According to MS0, monoclinic ordered AuAlS0.5Te0.5Se (No. 5) has a harmonic average of the effective mass of holes over crystal directions of 0.650 m_0.
According to r2SCAN meta-GGA, monoclinic BaSrZnO2Br2 (No. 8) (remark: doubtful) has a harmonic average of the effective mass of holes over crystal directions of 2.270 m_0.
At the MGGAC level, orthorhombic B4Se4ClF3 (No. 38) shows a harmonic average of the effective mass of holes over crystal directions of 0.916 m_0.
At the r2SCAN+D4 level, cubic Cs2SrCdCl6 (No. 225) (remark: doubtful) shows a harmonic average of the effective mass of holes over crystal directions of 1.850 m_0.
According to HSE06 hybrid DFT, monoclinic Ag2GaBSe2S2 (No. 5) has a harmonic average of the effective mass of holes over crystal directions of 0.742 m_0, a highest Γ-point phonon frequency of the simulation cell of 648.2 cm⁻¹ and a ΔE_mix vs. I-4 Ag2GaBS4 and I-4 Ag2GaBSe4 of 2.856 meV atom⁻¹.
At the DFT (PBEsol) level, Lu4N2Te2Se (C2/m) shows a harmonic average of the effective mass of holes over crystal directions of 0.288 m_0, a G_VRH of 38.20 GPa, a Young's modulus (Voigt–Reuss–Hill average) of 96.83 GPa, a highest Γ-point phonon frequency of the simulation cell of 665.6 cm⁻¹, a polycrystalline Poisson's ratio ν (Hill average) of 0.267 and a longitudinal sound speed in the polycrystalline material of 3.727 km/s.
At the N12 level, CdAc2O4 (I4/mmm) shows a harmonic average of the effective mass of holes over crystal directions of 0.626 m_0.
At the mBJ level, orthorhombic ordered Sc0.5In0.5N (No. 59) shows a harmonic average of the effective mass of holes over crystal directions of 0.658 m_0.
At the r2SCAN meta-GGA level, monoclinic ordered MgCdSnSe2.5S0.5 (No. 8) shows a harmonic average of the effective mass of holes over crystal directions of 0.460 m_0 and a ΔE_mix vs. P3m1 MgCdSnS3 and P3m1 MgCdSnSe3 of 2.212 meV atom⁻¹.
According to r2SCAN+rVV10, trigonal RbMgInCl6 (No. 149) (remark: doubtful) has a harmonic average of the effective mass of holes over crystal directions of 2.256 m_0.
At the DFT (PBEsol) level, rhombohedral KLuIn2Br6 (No. 146) shows a harmonic average of the effective mass of holes over crystal directions of 1.476 m_0, a G_VRH of 3.06 GPa, a Young's modulus (Voigt–Reuss–Hill average) of 8.52 GPa, an elastic tensor component C11 of 22.82 GPa and an elastic tensor component C12 of 18.61 GPa.
According to DFT-LDA, Y2In2Se3S3 (P1) (remark: doubtful) has a harmonic average of the effective mass of holes over crystal directions of 0.680 m_0.
According to DFT (PBEsol), monoclinic Pt3TeO2Se3 (No. 8) (remark: doubtful: the gap is so narrow that the bands may be inverted) has a harmonic average of the effective mass of holes over crystal directions of 0.684 m_0.
At the r2SCAN+rVV10+SOC level, orthorhombic AuAlS2 (No. 49) shows a harmonic average of the effective mass of holes over crystal directions of 0.298 m_0.
According to DFT (PBEsol), Li2CdSnS4 (I-42m) has a harmonic average of the effective mass of holes over crystal directions of 0.567 m_0, a G_VRH of 15.92 GPa, a Young's modulus (Voigt–Reuss–Hill average) of 42.23 GPa, an elastic tensor component C11 of 58.10 GPa and an elastic tensor component C12 of 41.44 GPa.
At the r2SCAN+D4 level, tetragonal Rb2SeCl4I2 (No. 87) shows a harmonic average of the effective mass of holes over crystal directions of 1.662 m_0.
At the r2SCAN meta-GGA level, trigonal KLaBaF6 (No. 143) (remark: doubtful) shows a harmonic average of the effective mass of holes over crystal directions of 2.277 m_0, a G_VRH of 28.14 GPa, a Young's modulus (Voigt–Reuss–Hill average) of 73.43 GPa, an elastic tensor component C11 of 98.72 GPa and an elastic tensor component C12 of 49.32 GPa.
At the r2SCAN meta-GGA level, orthorhombic ordered Sn0.25Ge0.25Si0.5O2 (No. 65) shows a harmonic average of the effective mass of holes over crystal directions of 1.349 m_0, a G_VRH of 159.3 GPa, a Young's modulus (Voigt–Reuss–Hill average) of 399.4 GPa, a polycrystalline Poisson's ratio ν (Hill average) of 0.253 and a longitudinal sound speed in the polycrystalline material of 9.245 km/s.
At the r2SCAN+D4 level, triclinic CaThIBr5 (No. 1) (remark: doubtful) shows a harmonic average of the effective mass of holes over crystal directions of 3.604 m_0.
According to DFT-LDA, CsRbLi3I5 (Cm) has a harmonic average of the effective mass of holes over crystal directions of 0.861 m_0.
At the DFT (PBEsol) level, tetragonal ordered In0.4Al0.6Sb (No. 119) shows a harmonic average of the effective mass of holes over crystal directions of 0.103 m_0, a G_VRH of 25.25 GPa, a Young's modulus (Voigt–Reuss–Hill average) of 64.67 GPa, an elastic tensor component C11 of 88.40 GPa and an elastic tensor component C12 of 22.42 GPa.
According to DFT (PBEsol), ZnIn3SbTe4 (P1) has a harmonic average of the effective mass of holes over crystal directions of 0.161 m_0.
According to r2SCAN meta-GGA, orthorhombic ordered Zn0.5Hg0.5Se0.25Te0.75 (No. 25) has a harmonic average of the effective mass of holes over crystal directions of 0.080 m_0 and a highest Γ-point phonon frequency of the simulation cell of 176.8 cm⁻¹.
At the DFT-LDA level, tetragonal MgAg2SiS4 (No. 111) shows a harmonic average of the effective mass of holes over crystal directions of 1.147 m_0.